crystal	space group	case	method	result
monoclinic Mg₂TeSe	Cm, #8	-	DFT-LDA	mean atomic volume 28.6 A^3/atom
trigonal NbTa₂C₃	P3̄m1, #164	in the unit cell of HfTa₂C₃	DFT-LDA	DOS within ~0.2 eV of EF 0.334 states/eV per atom
L10 NiCu	-	-	GGA-PBEsol	mean atomic volume 10.8 A^3/atom
tetragonal Ga₂AlP₂Sb	I4̄m2, #119	-	PET-OMAD-S (machine-learned potential)	lowest zone-center optical phonon frequency (negative if imaginary) 66.24 cm-1; orientation-averaged phonon thermal conductivity at 300 K 17.87 W/(m K); lattice thermal conductivity perpendicular to the c axis at 300 K 20.92 W/(m K); direction-averaged lattice contribution to the thermal conductivity at 300 K with every element isotopically pure 18.15 W/(m K)